[HISS] wurtzite GaN (space group P63mc), Zn on Ga's site next to a vacancy of Ga, net spin 0 μB at charge 0 and 1 μB at charge -1, in a metastable form at charge -1 (remark: the same atoms are lower as another defect; such values missed their lab check): Eem for electron capture at q = 0 (vertical, if radiative) = 0.58 eV, vertical excitation energy from the defect level to the CBM, initial charge state -1 = 2.77 eV, vertical emission energy for recombination of a valence band hole with the defect in charge state -1 = 1.29 eV, vertical optical ionization energy, hole to the valence band, initial charge state 0 = 3.48 eV
[DFT (r2SCAN)] Cu (space group Fm-3m), Co-B pair (Co on Cu's site and interstitial B), 108-site supercell, 1.83 Å apart, sharing 4 host neighbours, B beside 5 Cu: change in relaxation volume upon pair formation = -1.3 Å3, maximum displacement d_max of the host atoms = 0.16 angstrom, q_Bader(Co) = 0.04 e, d_min(Co-Cu) = 2.47 angstrom, off-center displacement of Co = 0.14 angstrom, q_Bader(B) = -0.22 e
[HSE06-D3(BJ)] α-cristobalite SiO2(101) surface with 4.9 single silanol groups per nm², band of the O-H stretch of weakly hydrogen-bonded OH bonded to Si (the higher in wavenumber of 2 such; 2 modes per cell) at the reacting site before the step O-SiMe3* + SiCl4 → O-SiCl3* + SiMe3Cl (earlier: SiMe3(NMe2) binds at O-H and loses NMe2 as HNMe2), slab model with a cell area of 1.6 nm² (remark: not checked against measurements): integrated IR absorption intensity per cell, polarised along the surface normal = 2.0 km/mol
[PBEsol on HSE06 geometries] wurtzite AlN, Co at the Al position, charge +1, spin 5/2, about C3v symmetry, nucleus: Al with 4 N at 1.88 to 1.92 Å, 3.1 Å from the atom with the most spin, mean of 3 alike (remark: the isotropic part lacks core polarization): a_iso(²⁷Al) = 0.20 MHz, ²⁷Al anisotropic hyperfine constant b (A∥ = a + 2b) = 0.96 MHz
[DFT-PBEsol] Al/Cl co-substituted polar orthorhombic ZrO2, Al at 3.12% of the cation sublattice and Cl at 1.56% of the anion sublattice, fully relaxed, one Zr31AlO63Cl SQS, uniform shift-across (SA) switching path through Pbcm, O passing through the cation planes (remark: the same calculation in r2SCAN+rVV10 missed its lab check; real films switch at far lower fields): intrinsic switching field from the maximum slope of the energy path, forward = 13.1 MV/cm, intrinsic coercive field from the maximum slope of the switching path, backward = 13.1 MV/cm
[DFT (r2SCAN)] amorphous In-Ga-Zn-O (In:Ga:Zn = 3:2:1), O atom (bonded to 3 Ga; 3.37 Å from the defect) at interstitial H (charge +1; as a hydroxyl; nearest metals Ga at 2.3 Å, Zn at 2.5 Å, Ga at 2.7 Å, In at 2.7 Å and Ga at 3.0 Å) (remark: such values missed their lab check; a learned potential made the glass): ¹⁷O quadrupolar coupling constant C_Q = 5.79 MHz, ηQ = 0.44
[LC-ωPBE-D3(BJ)/SMD//B3LYP-D4] reaction of the OH⁻ anion with In(OH)2(H2O)–AsH2 (model compound for InAs) that cleaves the In–As linkage in water, 1 explicit waters beyond the reactants, c(etchant) = 1 mol/L, hydrolysis (remark: this method missed its lab check; includes the metal's uptake of water; the metal may hold too few waters; with so few waters the separated reactants lie too high, so the etchant seems too reactive): Gibbs free energy of association of the separated reactants into the reactant complex at 25 °C = -47.8 kJ/mol, ΔG(TS1) relative to the separated reactants, In-As bond breaking, 25 °C = 57.6 kJ/mol, free energy of intermediate INT relative to the separated reactants, cleaved bond and no new ligand other than water on the metal, 25 °C = 46.9 kJ/mol, free energy of the hydrogen-transfer transition state TS2 with respect to the isolated reactants at 25 °C = 55.3 kJ/mol, G(product complex) − G(separated reactants) at 25 °C = -10.1 kJ/mol
[binary-encounter-Bethe (BEB) theory on G0W0 levels//ωB97X-D3(BJ)] gaseous VO(NH2), name: amidooxovanadium (remark: not checked against measurements): electron-impact ionization rate constant (Maxwellian EEDF, Te = 2 eV) = 4e-16 m³/s, electron-impact ionization rate constant (Maxwellian EEDF, Te = 3 eV) = 2.7e-15 m³/s, electron-impact ionization rate constant (Maxwellian EEDF, Te = 5 eV) = 1.5e-14 m³/s, electron-impact ionization rate constant (Maxwellian EEDF, Te = 10 eV) = 6.7e-14 m³/s
[DFT-PBEsol] perovskite SrZrO3:In,F (1 In_Zr + 1 F_O per 8 f.u.), most stable configuration found, fully relaxed, P1 symmetry, pseudocubic a ≤ b ≤ c (remark: not checked against measurements): cell length a = 4.093 angstrom, unit-cell edge length b = 4.093 angstrom, c-axis length = 4.104 angstrom, V per formula unit = 68.74 Å3, avg. ∠M–X–M (X = anion linking MX₆ octahedra) = 154.3 °, largest absolute difference between a cell angle and 90° = 0.6 °
[r²SCAN with HSE06 band edges] InAl3As4 (space group P-43m), F on As's site, an ordered alloy: most positive stable charge state = 2 e
[r²SCAN on r²SCAN+rVV10 geometries] amorphous phase of SrTiO3, reaction Ti-O + H2 → Ti-H + H-O of one molecule with one Ti-O bond, one site chosen for a low-lying TS, bond length 1.98 Å, attacked Ti neighbors: 5 O, leaving O neighbors: 3 Ti + 1 Sr, angles to the bond: 96°, 107°, 156° (remark: the same calculation in r2SCAN+rVV10 missed its lab check on reaction energies; a learned potential made the glass; other bonds change too; the search is unsure in glasses with a metal; reducing the cations instead may be far more favourable; the attacked bond doesn't fully break): energy change on reaction, starting from the free gas and the gas-free glass (negative when favoured) = 0.35 eV
[HSE06 on r²SCAN geometries] amorphous indium-gallium oxide (1:2 In:Ga), O atom (bonded to 1 In and 2 Ga; to 2 In and 2 Ga without the defect; 3.95 Å from the defect) at interstitial H (charge -1; as H on metal; nearest metals In at 1.8 Å, In at 2.0 Å, Ga at 2.7 Å, Ga at 2.9 Å and Ga at 3.0 Å) (remark: such values missed their lab check; a learned potential made the glass; usually not the lowest form at this charge): ¹⁷O quadrupolar coupling constant C_Q = 4.06 MHz
[r²SCAN+rVV10] porous organosilica glass (SiCOH) with Me/Si = 2/3 (simulation cell: Si27C18O45H54), reaction Si-CH3 + HBr → Si-Br + CH4 of one molecule with one Si-CH3 bond, prior to the molecule's approach to one 1.84 Å bond taken as typical, where the attacked silicon bonds to 3 O and 1 C and the departing carbon to 3 H and 1 Si, making angles of 110°, 111° and 111° with the bond (remark: the glass is a bond-switching model): Bader atomic charge Q of the attacked silicon centre = 3.15 e, QTAIM charge of the leaving C atom = -0.77 e
[r²SCAN+rVV10//rev-vdW-DF2] the reaction Al(MeCp)Cl2* → Al(MeCp)Cl* + Cl* on Al-terminated D023-ZrAl3(110) (remark: this method puts whole depositions too far uphill): ΔE_rxn (species adsorbed separately) = 0.00 eV
[DFT-PBEsol] hydroxylated (-111)-oriented monoclinic HfO2 surface with 2.3 × 10¹⁴ terminal and 2.3 × 10¹⁴ bridging OH per cm², band of the bend of OH bonded to two Hf (the highest in wavenumber of 3 such; one mode per cell) at the reacting site after the step O-H* + Si2Cl6 → O-Si(SiCl3)Cl2* + HCl (SiCl3 = trichlorosilyl), slab model with a cell area of 1.3 nm² (remark: such values missed their lab check in r2SCAN+rVV10; the product may have lower forms): harmonic frequency ω = 1104 cm⁻¹
[DFT (r2SCAN)] substitutional fluorine impurity (F_O) in amorphous In-Ga-Zn-O of composition In:Ga:Zn = 1:4:1, O site with initial bond lengths O–Zn = 1.96 and 1.98 Å, O–Ga = 2.02 Å, O–In = 2.17 Å (remark: a learned potential made the glass; not checked against measurements; one site in one model): Fermi level, counted upwards from the conduction band minimum, at which the ion takes two electrons and parts into a neutral O vacancy and a distant ion (charge +1) = 0.52 eV
[transition-state theory on rev-vdW-DF2//r²SCAN+rVV10] β-Si3N4(0001) with 6.0 NH2 and 6.0 NH per nm², etch step (*N)2(*NH)Si(SH) + HCl(g) → (*N)2(*NH)SiCl + H2S(g) (HCl replacing SH), 1.50 nm² cell (remark: r2SCAN+rVV10 missed its lab check on barriers; a higher saddle may lie on the way; a lower path may exist; a proton is already shared or passed in the adsorbed state; the saddle may be that of another motion): decadic logarithm of the barrier-crossing rate constant in s⁻¹ from the adsorbed state at 25 °C = -18.8, decadic logarithm of the barrier-crossing rate constant in s⁻¹ from the adsorbed state at 250 °C = -4.6, decadic logarithm of the barrier-crossing rate constant in s⁻¹ from the adsorbed state at 600 °C = 3.0
[PBEsol on rescaled r²SCAN geometries] ScAl (space group Pm-3m), free-standing 1.26 nm diameter [111] nanowire, 38 atoms per repeat, as Al19Sc19, 300 K, current along the wire (remark: not checked against measurements; partly reconstructed from the ideal cut; functionals differ widely on its moments): Sharvin conductance = 5.60 G₀, area-normalized ballistic conductance = 0.353 ×10¹⁵ S/m², conductance per unit cross section relative to bulk in the ballistic limit = 0.941, bulk-normalized conductivity (CRTA, same τ as bulk) = 0.295
[LAK on r²SCAN geometries] amorphous indium-gallium oxide (1:1 In:Ga), Ga atom (bonded to 4 O; 3.04 Å from the defect) at an O vacancy (charge +2; the missing O was bonded to 2 In and 1 Ga; nearest metals In at 2.1 Å, In at 2.7 Å, Ga at 3.0 Å, Ga at 3.0 Å and Ga at 3.2 Å) (remark: such values missed their lab check; a learned potential made the glass; includes a lasting rearrangement of the glass): ⁷¹Ga quadrupolar coupling constant C_Q = -14.9 MHz
[PBEsol ΔSCF on r²SCAN+rVV10 geometries] Si0.5Ge0.5(100) surface with OH bound to the Si atom and H to the Ge atom of each dimer, on alternating sides of the row, N atom (in C8H25N4Zr; bonded to 2 C and Zr; one of 3 alike) of reacted Zr(NMe2)4 (turned into C8H25N4Zr (with H from the slab, on O)), 0.82 nm⁻² coverage (remark: its lab check passed, but had no case like this; one random arrangement of the alloy; other products may be lower): N 1s binding energy (referenced to the vacuum level of the adsorbate-free surface, calibrated to one measured line) = 402.24 eV
[ωB97M-V//ωB97X-D3(BJ)] gaseous Cu(CH3NC(CH2)NCH3): ground-state spin degeneracy 2S+1 = 2
[r²SCAN-D4//ωB97X-D3(BJ)] the reactant complex of the gas-phase reaction Mo(MeCp)(CO)(NO) + SiH(OSiH3)3 → MoH(Si(OSiH3)3)(MeCp)(CO)(NO), singlet; second reactant: a molecular model of a hydride; surface modeled: silica (remark: not checked against measurements): enthalpy at 298 K with respect to the infinitely separated reactants = -164.6 kJ/mol
[DFT (r2SCAN)] Ta_i in a-SiCN:H ([H] = 39 at.%), for q = +3, averaged over cells with only the lowest-energy site of each counted (remark: the glass is a bond-switching model; an electronic state is unsure): net atomic charge of Ta from Bader analysis = 2.27 e, net magnetic moment (spin) = 0.5 Bohr magnetons
[DFT (r2SCAN)] additional vanadium atom in the amorphous Si3N4 matrix, q = 0 e, averaged over the simulation cells (remark: a learned potential made the glass): Bader atomic charge of V at the TS of the hop = 1.15 e, total spin magnetic moment at the top of the migration barrier = 2.5 Bohr magnetons, first-neighbor distance of V at the saddle point for migration = 1.98 angstrom, host strain energy at the saddle point of the hop = 4.61 eV
[r²SCAN+rVV10] a free-standing (101) film of 8 cation layers cut from polar orthorhombic (Pca21) Hf0.5Zr0.5O2, polar axis c, Hf and Zr in alternate planes, with 1 HF taken up on each face per 37 Å² cell (remark: not checked against measurements; it may have no barrier to the lower form; sensitive to the arrangement of H; only metastable): vacuum level offset ΔE_vac (positive polar face minus negative polar face) = -2.21 eV
[HSEsol] CuAu-type In0.5Ga0.5As, S–vacancy defect pair (S_{As}–V_{Ga}), ordered alloy, lowest-energy configuration for each charge state (remark: not checked against measurements): relaxation volume of the defect with charge -2, electron chemical potential at the VBM = -17.7 Å3, charge-state -2 relaxation volume, Fermi level pinned to the conduction band edge = -48.3 Å3, dE_f/dε_∥ ((001) biaxial strain, tension positive, charge state -2, EF = E_VBM) = 113 meV/%, formation energy change per unit tensile strain under uniaxial stress along [100] (tetragonal axes), lowest value over orientations, q = -2, EF at the valence band maximum = 41 meV/%, strain coefficient of the formation energy (tension positive) for uniaxial loading along [100] of the tetragonal cell with free lateral relaxation, most positive over orientations, charge -2, Fermi level at EV = 70 meV/%
[r²SCAN+rVV10] bare Ge(100), with buckled dimers (p(2×2)), band of the antisymmetric Si-C stretch of CH3 bonded to Si (mixed with the rock of CH3 bonded to Si; one mode per cell) at the reacting site after the step SiMe3(NMe2) → SiMe3* + NMe2*, 1.3 nm² cell (remark: not checked against measurements; the product may have lower forms): integrated IR absorption intensity per cell, polarised along the surface normal = 0.1 km/mol
[hybrid DFT (HSE06)] O vacancy decorated with SH near the interface of amorphous HfO2 on amorphous In2O3, in the amorphous In2O3, 0.6 Å away from interface 1 (remark: one site in one model; shallow levels aren't counted; the passivant doesn't stay bonded at the defect; includes a wider rearrangement of the stack; a more oxidized form may be more stable; its depth differs with its charge): q(EF = E_VBM), a-In2O3 = 6 e
[LAK on r²SCAN geometries] amorphous In-Ga-Zn-O (In:Ga:Zn = 2:3:1), O atom (bonded to 2 In and 1 Ga; 3.03 Å from the defect) at interstitial H (charge +1; as a hydroxyl; nearest metals Ga at 2.5 Å, In at 2.6 Å, In at 2.6 Å, In at 2.8 Å and Zn at 3.2 Å) (remark: such values missed their lab check; a learned potential made the glass; includes a lasting rearrangement of the glass): ¹⁷O quadrupolar coupling constant C_Q = 3.49 MHz
[DFT (r2SCAN)] amorphous In-Ga-Zn-O (In:Ga:Zn = 1:2:1), H atom (neighbours Zn at 1.64 Å (which has 4 O), In at 2.00 Å (4 O); nearest O at 2.63 and 2.73 Å) at an O vacancy holding one H (charge -1; as H on metal; the missing O was bonded to 1 In, 1 Ga and 1 Zn; nearest metals Ga at 1.6 Å, Zn at 1.7 Å, In at 2.5 Å, Zn at 3.2 Å and Ga at 3.2 Å) (remark: such values missed their lab check, which had only other elements; a learned potential made the glass; metals trap two of the electrons, and in HSE06 such forms are almost never as stable as charge +1): quadrupolar coupling C_Q(²H) = 0.047 MHz, ηQ = 0.61
[TASK] an As dangling bond (backed by one Al, one Ga and one In) with added Br near the interface of Al2O3 on As-terminated In0.5Ga0.5As(001), 0.8 Å into the In0.5Ga0.5As from interface 2, the lower As-terminated (001) face of In0.5Ga0.5As against Al2O3 (remark: one site in one model; shallow levels aren't counted; a lower structure may be missing; the passivant doesn't stay bonded at the defect; includes a wider rearrangement of the stack; the defect moves or rebonds away from this site): stable charge state at the VBM of In0.5Ga0.5As = -1 e, stable charge state at the CBM of In0.5Ga0.5As = -2 e
[RPBE on r²SCAN+rVV10 geometries] one V atom on suspended single-layer 1H-WS2 with two adjacent S2 double vacancies, each an empty column (remark: the same calculation in r2SCAN+rVV10 missed its lab check; a lower state that displaces an atom of the sheet isn't counted): binding strength at the deepest site, measured from the isolated atom (positive if bound) = 3.71 eV, energy of the lowest-energy site referenced to the adatom on the pristine sheet = -2.16 eV